DFT results

formula & symmetry & theory & vibrational free energy (50 K) [meV/atom] & vibrational free energy (100 K) [meV/atom] & vibrational free energy (200 K) [meV/atom] & vibrational free energy (298 K) [meV/atom] & vibrational free energy (600 K) [meV/atom] & vibrational free energy (1000 K) [meV/atom] \\
\hline
Th(AsO$_{4}$)F & C2/m, monoclinic & r²SCAN & 65 & 63 & 51 & 31 & -65 & -248 \\
Cs$_{2}$AgVS$_{4}$ & Fddd, orthorhombic & r²SCAN+rVV10 & 31 & 25 & 0.0 & -36 & -186 & -444 \\